HfO<sub>2</sub> on SiO<sub>2</sub> (both amorphous), Hf atom (bonded to 6 O at 1.97 to 2.63 Å; 5.0 Å into the amorphous HfO2 from the interface) in a stack by r2SCAN ΔSCF on HSE06 geometries (remark: atoms' shifts narrowly missed their lab check; one small model of the interface; the frozen core made Hf's shifts 21% too large in test molecules) => core-level Hf 4f binding-energy shift (relative to the mean line inside the amorphous HfO2) -0.29 eV